{"compound": "α-PbO2-type TiO2 with 1 Be for Ti and 2 Sb for Ti in 8 formula units", "system": "lowest arrangement found, stress-free, space group P1", "method": "HSE06 on r2SCAN+rVV10 geometries", "remark": "not checked against measurements; the α-PbO2-type cell is partly reconstructed; the α-PbO2-type cell's phonons weren't tested", "theoretical energy gap [eV]": 4.03}
{"compound": "wurtzite AlN containing 8.33 at.% gadolinium relative to total cations", "system": "(0001) film at +1% biaxial strain, one quasi-random Al44Gd4N48 cell, uniform polarization reversal through the layered hexagonal structure", "method": "HSE06 on r2SCAN+rVV10 geometries", "remark": "4f levels left out", "theoretical energy gap (at the transition state) [eV]": 3.59}
{"compound": "strontium-doped Hf0.5Zr0.5O2 in the polar Pca2_1 phase, Sr on 3.12% of cation sites with compensating V_O on 1.56% of O sites", "system": "(001) film at +2% biaxial strain, one quasi-random Zr16Hf15SrO63 cell", "method": "DFT (LDA)", "remark": "not checked against measurements", "theoretical energy gap (counting any defect levels) [eV]": 3.43}
{"compound": "Gd-doped antipolar orthorhombic Pbca Hf0.5Zr0.5O2 with 6.25% Gd on the cation sites and 1.56% charge-compensating O vacancies on the O sites", "system": "clamped to the polar phase's (001) plane at -3% biaxial strain, in its own lowest orientation, one quasi-random Hf15Zr15Gd2O63 cell", "method": "HSE06 on r2SCAN+rVV10 geometries", "remark": "not checked against measurements; 4f levels left out", "theoretical energy gap (counting any defect levels) [eV]": 5.03}
{"compound": "strontium-doped ZrO2 in the polar Pca2_1 phase, Sr on 3.12% of cation sites with compensating V_O on 1.56% of O sites", "system": "(111) film at +3% biaxial strain, one quasi-random Zr31SrO63 cell", "method": "r2SCAN+rVV10", "remark": "not checked against measurements", "theoretical energy gap (counting any defect levels) [eV]": 4.02}
{"compound": "halite-type Al0.67Sc0.33N with boron replacing 12.5% of the host cations", "system": "stress-free, one quasi-random Al26Sc16B6N48 cell", "method": "HSE06 on r2SCAN+rVV10 geometries", "remark": "this method missed its lab check", "theoretical energy gap (counting any defect levels) [eV]": 2.94}
{"compound": "Hf0.5Zr0.5O2 with the monoclinic P21/c structure, Ba acceptors on 6.25% of the cation sublattice, O-site vacancies (3.12%) providing charge compensation", "system": "clamped to the polar phase's (111) plane at +2% biaxial strain, in its own lowest orientation, one quasi-random Hf15Zr15Ba2O62 cell", "method": "DFT (r2SCAN)", "remark": "not checked against measurements", "theoretical energy gap (counting any defect levels) [eV]": 4.39}
{"compound": "polar orthorhombic (Pca21) Hf0.5Zr0.5O2 with Nd on 12.5% of the cation sites and compensating vacancies on 3.12% of the O sites", "system": "stress-free, one quasi-random Hf14Zr14Nd4O62 cell", "method": "hybrid DFT (HSE06)", "remark": "not checked against measurements; 4f levels left out", "theoretical energy gap (counting any defect levels) [eV]": 5.27}
{"compound": "4H hexagonal NdScO3", "system": "stress-free, space group P31c", "method": "HSE06 on r2SCAN+rVV10 geometries", "remark": "not checked against measurements; the 4H hexagonal cell's phonons weren't tested; 4f levels left out", "theoretical energy gap [eV]": 5.54}
{"compound": "ZrO2 with the monoclinic P21/c structure, Sb acceptors on 18.8% of the cation sublattice, O-site vacancies (4.69%) providing charge compensation", "system": "stress-free, one quasi-random Zr26Sb6O61 cell", "method": "HSE06 on r2SCAN+rVV10 geometries", "remark": "not checked against measurements", "theoretical energy gap (counting any defect levels) [eV]": 2.79}
{"compound": "wurtzite Al0.75Sc0.25N containing 16.7 at.% lanthanum relative to total cations", "system": "stress-free, one quasi-random Al28Sc12La8N48 cell", "method": "DFT (LDA)", "remark": "the same calculation in HSE06 missed its lab check", "theoretical energy gap (counting any defect levels) [eV]": 2.11}
{"compound": "monoclinic (P21/c) Hf0.5Zr0.5O2 with Er on 6.25% of the cation sites and compensating vacancies on 1.56% of the O sites", "system": "clamped to the polar phase's (001) plane at +2% biaxial strain, in its own lowest orientation, one quasi-random Hf15Zr15Er2O63 cell", "method": "HSE06 on r2SCAN+rVV10 geometries", "remark": "not checked against measurements; 4f levels left out", "theoretical energy gap (counting any defect levels) [eV]": 5.20}